DFT results

r²SCANh run on hexagonal InGaAlN₃ (space group P6₃mc) finished: calculated direct band gap = 2.005 eV
HISS+SOC run on rhombohedral InGa₅B₂As₈ (space group R3m) finished: calculated direct band gap = 0.301 eV, hole conductivity effective mass (directional harmonic mean) = 0.217 m_e
HSEsol run on orthorhombic Al₃BAs₄ (space group Amm2), same cell size and shape as Al₃BP₄ finished: calculated direct band gap = 1.326 eV
r²SCANh run on rhombohedral Sc₂O₃ (space group R3̄) finished: calculated direct band gap = 5.615 eV; vs observed: Sc2O3 (cubic, Ia-3): band gap 6.0 eV
HISS+SOC run on monoclinic Pb₄SSe₂Te (space group P2/m), biaxial ε_∥ = -1.6%, (001) plane (remark: doubtful: the gap is so narrow that the bands may be crossed or inverted) finished: calculated direct band gap = 0.159 eV
HSE06+D3(BJ) run on trigonal CdGa₂SnO₆ (space group P3̄m1) finished: calculated direct band gap = 0.794 eV
M06-SX run on Pb2ZnO2I2 (space group C2/m) finished: calculated direct band gap = 3.392 eV
r2SCAN run on monoclinic Tl₂Ga₂S₃Se (space group Cm) finished: calculated direct band gap = 2.092 eV